Calculated properties

Crystal & Symmetry & Functional & Net moment [μB per atom] \\
\hline
LiIrBi & P4/nmm & r2SCAN+rVV10 & 0.00 \\